DFT results

OFR2 gives C1 Sn7 in Pm, No. 6 (+3.6% shear deformation between [001] and [010]) a density of states within about 0.2 eV of the Fermi level of 0.222 states/eV per atom. DFT-r2SCAN predicts that gray antimony (Sb) ((101̄0) plane strained biaxially by +1.5%) has a density of states within about 0.2 eV of the Fermi level of 0.057 states/eV per atom, an energy relative to the unstrained cell of 2.392 meV/atom and a mean in-plane stress, positive in tension of 0.831 GPa. r2SCAN+rVV10 gives P1 Pd1 Ru1 in P4/nmm, No. 129 a formation energy of -0.51 eV per atom. DFT (LDA) gives Bi1 Br6 Cs1 Zn1 in P312, No. 149 a bulk modulus of 17 GPa. r2SCAN+D3(BJ)-ATM gives CsRbLi2Se2 in P4mm a hole mass (harmonic mean over directions) of 0.965 m_e. DFT-PBEsol predicts that Al1 Hf1 Pd2 in I4/mmm, No. 139 has a formation energy of -0.84 eV per atom. LC-ωPBE predicts that Ge1 Pb3 Se4 in R3̄m, No. 166 has a calculated smallest direct gap of 4.870 eV. DFT-PBEsol predicts that Fe1 La2 Na1 O6 in R3̄, No. 148 has a bulk modulus of 112 GPa. MACE-MPA-0 (machine-learned potential) gives Ba1 Li2 O4 Sn1 in I4̄2m, No. 121 a bulk modulus of 67 GPa. DFT-r2SCAN gives Br6 Sc1 Sn1 Tl1 in P312, No. 149 (uniaxial ε_[11̄00] = +1.5%, ε_⊥ = 0) a mean electronic relative permittivity of 4.085 and a long-wavelength refractive index (mean over directions) of 2.021. DFT (LDA) gives Ti4NiAu in P4/mmm a calculated band gap of 0.00 eV. DFT-HSE06 predicts that Al1 La2 Te1 in P4/mmm, No. 123 has a formation energy of -1.01 eV per atom. WC gives Br4 Ca2 Cl2 K1 Na1 in Amm2, No. 38 (remark: doubtful: it includes the strain energy of another functional's geometry) an energy of mixing from KCaClBr2 and NaCaClBr2 in the Cmcm structure of 2.291 meV/atom. DFT (LDA) predicts that B2CSe in I-42d has a hole mass (harmonic mean over directions) of 0.354 m_e. DFT-r2SCAN gives Na1 O6 Pb2 Sc1 in R3, No. 146 ((101̄0) plane strained biaxially by +1%) (remark: without LO-TO splitting) a highest zone-center phonon frequency of 580 cm⁻¹. r2SCAN0 predicts that Ga4N3P in Pm (on the lattice of Al4N3P) has a calculated smallest direct gap of 1.630 eV. DFT-r2SCAN gives TiZnGa2 in P4/mmm a formation energy of -0.42 eV per atom. OFR2 predicts that Sb3 Ti2 Zn1 in P4̄m2, No. 115 has a volume of 19.8 Å³ per atom. DFT-PBEsol gives Ga1 O4 P1 in I4̄, No. 82 a lowest optical phonon at the zone centre (negative if imaginary) of 127.4 cm⁻¹, a mean lattice thermal conductivity at 300 K of 6.081 W/(m K), a lattice thermal conductivity across the c axis at 300 K of 6.677 W/(m K), a lattice thermal conductivity along the c axis at 300 K of 4.889 W/(m K) and a mean lattice thermal conductivity at 300 K with a single isotope of each element of 6.094 W/(m K). DFT-HSE06 predicts that Al1 Pt2 Ti3 in P4/mmm, No. 123 has a formation energy of -0.80 eV per atom. DFT (LDA) predicts that Al2 As3 Ga1 in C222, No. 21 has a formation energy of -0.42 eV per atom. DFT-PBEsol predicts that In2 P2 S2 Se1 Te5 in P1, No. 1 (+0.5% axial strain in the [010] direction) has a volume of 30.4 Å³ per atom. rSCAN predicts that Cs1 Li1 S2 Zn1 in I4̄m2, No. 119 has a volume of 23.0 Å³ per atom. DFT-PBEsol gives Al1 La2 Si1 in Amm2, No. 38 a formation energy of -0.58 eV per atom. MACE-MPA-0 (machine-learned potential) gives Ge2 La1 Si1 Zn1 in I4mm, No. 107 an elastic constant C44 of 20.68 GPa, a Poisson's ratio (Hill average) of 0.410, a longitudinal speed of sound in a polycrystal of 3.752 km/s, a transverse speed of sound in a polycrystal of 1.468 km/s and an elastic Debye temperature of 180.2 K. PBEsol+DMFT predicts that B1 Nb1 Se1 in R3̄m, No. 166 (-0.75% axial strain in the [11̄00] direction) has a largest lasting moment of a d shell in the paramagnet of 0.000 μB, a largest instantaneous moment of a d shell of 1.682 μB and a mass enhancement of the quasiparticles of 1.056. DFT-PBEsol gives Au1 Bi1 Mg1 in R3̄m, No. 166 a density of 9.713 g/cm³, a mean distance to the nearest neighbour of 2.754 Å, a lattice constant a of 4.675 Å, a lattice constant c of 23.32 Å and a mean distance from the Au site to its 10 nearest neighbours of 3.190 Å. PET-MAD-S 1.6 (machine-learned potential) gives Fr2PbCl4 in I4/mmm a volume of 39.7 Å³ per atom. HSE06+BSE predicts that CsBeBr3 in C2/m has a refractive index at 589 nm with excitons of 1.872. DFT-HSE06 predicts that Bi1 K3 Se4 in Cmmm, No. 65 has a calculated band gap of 0.00 eV. DFT-PBEsol predicts that Co1 Ge4 Hf2 Ti1 V4 in Amm2, No. 38 (pressure: 10 GPa) has a lowest optical phonon at the zone centre (negative if imaginary) of -61.65 cm⁻¹. PET-MAD-S 1.6 (machine-learned potential) predicts that PbGe3Si in Imm2 (-3% uniaxial strain along [010]) (remark: without LO-TO splitting) has a highest zone-center phonon frequency of 428 cm⁻¹.